Calculated properties

GGA-PBEsol predicts that the YAgSi(010) surface [No. 62] (8.3-Å-thick slab) has an electron work function of 3.92 eV.